Calculations on Re replacing Ga (ReGa) in α-gallium nitride (charge +2, spin 1, about C3v symmetry, nucleus: N with 1 Re at 1.92 Å and 3 Ga at 2.02 to 2.04 Å, 1.92 Å from the atom with the most spin, mean of 3 alike) with DD-PBE0 on HSE06 geometries yield a ¹⁴N isotropic hyperfine coupling constant of -1.48 MHz, a ¹⁴N anisotropic hyperfine constant b (A∥ = a + 2b) of -1.30 MHz, a quadrupolar coupling constant CQ for nitrogen-14 of 0.31 MHz and an atomic spin population (Voronoi partitioning) of 0.087 electrons. With r2SCAN+rVV10, we obtain for the band of the Hf-O stretch of OH bonded to Hf (mixed with the motion of the slab's own bonds; the higher in wavenumber of 2 such; one mode per cell) at the reacting site after the step Hf-O-H* + SiH(NMe2)3 → Hf-O-SiH(NMe2)2* + HNMe2 (earlier: HfCl4 binds at O-H and loses Cl as HCl, then H2O replaces the grafted group's Cl with OH, releasing HCl (three times)) on alpha-cristobalite SiO2 (101) surface carrying 4.9 × 10¹⁴ single silanols/cm² (1.6 nm² surface cell) (remark: the product may have lower forms; less sure, as it couples to atoms that were held) a fraction of the band's vibrational character from the assigned motion of 70 %. Calculations on an O atom (bonded to 1 In and 3 Zn; to 1 In and 2 Zn without the defect; 2.74 Å from the defect) at an O vacancy (charge 0; the missing O was bonded to 4 Zn; nearest metals Zn at 1.6 Å, Zn at 1.8 Å, Zn at 1.9 Å, Zn at 2.1 Å and Zn at 3.5 Å) in a-In-Zn-O (cation ratio In:Zn = 1:3) with r2SCAN (remark: such values missed their lab check; a learned potential made the glass) yield a ¹⁷O quadrupolar coupling constant C_Q of 5.20 MHz and a quadrupole asymmetry parameter η of 0.69. With r2SCAN, we obtain for decohesion between adjacent (101) planes in zirconia (P42/nmc) (tetragonal structure, cut between atomic planes 1.17 Å apart, O-terminated on both sides) a bonds cut per unit area of the cleavage plane of 17.5 per nm² and a longitudinal modulus along the plane normal of 255 GPa. Calculations on the gas-phase dissociative ionization e⁻ + Hf(OMe)3(OSiMe3) → Hf(OMe)3⁺ + OSiMe3 + 2 e⁻ with PBE0-D3(BJ)//ωB97X-D3(BJ) (remark: not checked against measurements) yield a 0 K thermochemical limit for the reaction of 11.75 eV. With ωB97M-V/C-PCM//B3LYP-D4, we obtain for Si-O bond breaking by H2PO4⁻(aq) in SiO2 modeled as a Si(OSiH3)2(OH)-OH cluster (associative pathway, 3 additional explicit waters, etchant concentration 1 mol/L) (remark: this method missed its lab check) a ΔG‡ at 25 °C (maximum rise in G from the reactants or any prior minimum) of 43.1 kJ/mol and a log10 k (Eyring, per bond, k in s⁻¹, 25 °C, 1 M etchant) of 5.2. Calculations on the Te-O pair (TeP–OP) in zinc-blende gallium phosphide (charge +1, spin 1/2, about C1 symmetry, nucleus: O with 3 Ga at 1.95 to 2.02 Å, part of the defect, 2.93 Å from the atom with the most spin) with HSE06 (remark: this charge is never the stable one) yield a ¹⁷O HFC principal value Aii (lowest in magnitude) of -174 MHz, an intermediate-magnitude principal value of the ¹⁷O hyperfine tensor of -174 MHz, a largest-magnitude principal value of the ¹⁷O hyperfine tensor of -194 MHz and a core-polarization contribution to the ¹⁷O isotropic hyperfine coupling constant of 0.92 MHz. With r2SCAN with a full core hole, we obtain for an O atom (neighbours Ga at 1.81 Å (which has 4 O), Zn at 1.90 Å (4 O), Zn at 1.95 Å (4 O)) in low-density amorphous structure of InGaZnO4 at 5.24 grams per cubic centimetre (melt-quench model no. 6, without defects, 1 eV smearing, energy calibration from the experimental ZnO peak position) (remark: such values missed their lab check; a learned potential made the glass) an oxygen K-edge photoabsorption onset (defined by σ reaching 0.25 Mb) of 532.16 eV, an intensity-weighted mean energy of the O K-edge absorption (528–548 eV) of 538.73 eV, an energy position of peak 1 of 3 in the O K-edge X-ray absorption near-edge structure of 534.6 eV, an O K-edge NEXAFS peak energy (2nd peak out of 3) of 539.9 eV and an O K-edge photoabsorption peak location (no. 3 of 3) of 542.4 eV. With r2SCAN, we obtain for Sn diffusing by the vacancy mechanism in TiRu (Pm-3m) (occupying the Ru lattice site, associated with a missing Ru atom) (remark: not checked against measurements; a structure wasn't relaxed in its final electronic state) a solute–vacancy binding energy (positive = attractive) of 0.17 eV. Calculations on Ru substituting for Co at the coincidence interface of Si-terminated CoSi2(111) with Si-terminated 3C-SiC(111) (one solute atom per 1.10 nm², matched at 9:13 surface cells, rotated by 13.9°, SiC strained by 1.5% and 1.5%) with RPBE (remark: the same calculation in r2SCAN missed its lab check; an idealized interface, with no sites tried inside the SiC; includes a transfer of charge that parted faces wouldn't have) yield a ΔW_sep per solute atom (Rice-Wang), solute on the SiC fracture surface, negative for embrittlement of 1.49 eV. Calculations on the pre-reactive complex for gas-phase ligand exchange between AlF3 and BBr3 to form AlBrF2 and BBr2F (singlet state) with ωB97X-D3(BJ) yield a B–F separation for the bond created by the reaction of 3.76 Å and a bond order (Mayer) of the B–F bond formed on going from reactants to products of 0.00. With LAK + Landauer transport, we obtain for Ag at the (10-13)[1-210] symmetric tilt grain boundary in hcp Ru (on Ru sites, solute coverage 1.5 atoms/nm²) (remark: the same calculation in r2SCAN missed its lab check on pure metals' clean boundaries; may not be converged) a solute contribution to the specific grain boundary resistance of 0.081 fΩ m², a RA product of 0.399 fΩ m², an average electron reflection coefficient of 41.4 % and an areal Landauer conductance of 1.037 ×10¹⁵ S/m². With HISS, we obtain for zinc substituting for silicon near the interface of amorphous SiO2 on amorphous InGaZnO4 (distance to interface 2 = 5.7 Å, in a-SiO2, O coordination number 4) (remark: one site in one model; a metastable level in HSE06; includes a wider rearrangement of the stack; the same calculation in HSE06 missed its lab check) a (-1/-2) charge transition level above the VBM of amorphous InGaZnO4 of 2.42 eV. Calculations on an O atom (bonded to 3 In and 1 Ga; 3.33 Å from the defect) at an O vacancy (charge +2; the missing O was bonded to 4 In; nearest metals In at 2.2 Å, In at 2.4 Å, In at 2.5 Å, In at 2.8 Å and Zn at 3.3 Å) in amorphous multicomponent oxide with In, Ga and Zn cations in a mole ratio of 3:1:1 with r2SCAN (remark: such values missed their lab check; a learned potential made the glass; includes a lasting rearrangement of the glass; the sign means little, as η is near 1) yield a ¹⁷O quadrupolar coupling constant C_Q of -1.90 MHz and a quadrupole asymmetry parameter η of 0.98. With rev-vdW-DF2//r2SCAN+rVV10, we obtain for the reaction H* + H* → H2(g) (recombinative desorption) at two neighbouring top atoms (Ga-H and Ga-H) on H-covered In0.25Ga0.75N(0001) (H on three top atoms in four, 1.11 nm² cell) (remark: r2SCAN+rVV10 missed its lab check on barriers; one random arrangement of the alloy) an activation barrier of 2.24 eV and a backward barrier from the adsorbed products of 0.33 eV. Calculations on an α-In2Se3-type monolayer of Ga2Se2Te (Se-Ga-Se-Ga-Te from the bottom) (the polar form is the one with its fourfold metal below, in a form that is polar, but stacked as AbBaC, on its own relaxed lattice) with r2SCAN+rVV10 (remark: not checked against measurements; the gap closes away from the polar form, so it's sensitive to the k-mesh) yield an energy relative to the polar form of 12.05 meV per 5-atom cell.